DFT results

| formula | symmetry | case | theory | remark | result | lab value |
|---|---|---|---|---|---|---|
| C$_7$Si$_9$ | R3m | - | r2SCAN | - | ΔE$_f$ 0.55 eV/atom | - |
| CaCdHgF$_6$ | Imm2 | - | r2SCAN | - | lowest ω$_{opt}$(Γ) (< 0 if imaginary) 82.66 cm⁻¹; ε$_∞$ (isotropic average) 2.689; zero-frequency electronic refractive index (directional average) 1.640 | - |
| TiAs$_2$O$_6$F$_2$ | P$\bar{3}$m1 | - | HSE06+D3 | doubtful: two programs disagree under rVV10 | cell length c 6.053 Å | - |
| SrLiAuGeS2Se2 | P1 | - | HISS | - | polycrystalline transverse sound velocity 1.774 km s⁻¹; elastic Debye temperature θ$_D$ 204.7 K | - |
| SrAg2SiSTe3 | Cm | - | BEEF-vdW | - | volume per atom 30.8 A^3/atom | - |
| LaZnSi | P$\bar{6}$m2 | +2% biaxial strain in the (0001) plane | r2SCAN | - | lowest ω$_{opt}$(Γ) (< 0 if imaginary) 107.9 cm⁻¹ | - |
| Al$_{3}$GaInN$_{5}$ | Imm2, no. 44 | - | r2SCAN | doubtful | directional harmonic mean hole mass ⟨1/m$_h$*⟩⁻¹ 0.711 mₑ | - |
| Sc$_3$SbGa$_4$O$_{12}$ | P2 | - | r2SCAN | - | electron band mass 0.94 mₑ | - |
| Ca$_3$Ag$_2$Cu | Cmmm | - | PET-MAD-S 1.6 (machine-learned potential) | - | volume per atom 23.9 A^3/atom | - |
| AlInN$_2$ | Pmn2$_1$ | - | LDA | - | calculated smallest direct gap 1.086 eV | Al0.5In0.5N (alloy, wurtzite, P63mc): optical gap = 2.56 eV (film, sputtered on sapphire, degenerate n-type 10^20-10^21 cm-3, Burstein-Moss shifted) |
| Ti$_6$Nb$_3$NiPd$_2$ | Cmmm | - | r2SCAN+rVV10 | - | volume per atom 15.9 A^3/atom | - |
| ZrTi$_3$S$_8$ | R$\bar{3}$m | at 1.5 GPa | r2SCAN | - | volume per atom 20.2 A^3/atom | - |
| Na2PtS2 | Immm | - | HSE06 | - | calculated smallest direct gap 2.679 eV; directional harmonic mean hole mass ⟨1/m$_h$*⟩⁻¹ 1.043 mₑ | - |
| Tl$_4$IrO$_4$ | C2/m | - | PBEsol | - | total magnetic moment per atom 0.25 μB/atom | - |
| Al2PAs | P3m1 | at 0.5 GPa | r2SCAN | - | (V − V$_0$)/V$_0$ -0.592 % | - |
| MgCd$_3$O$_4$ | P$\bar{4}$3m | - | PBEsol | - | ΔE$_f$ -1.43 eV/atom | - |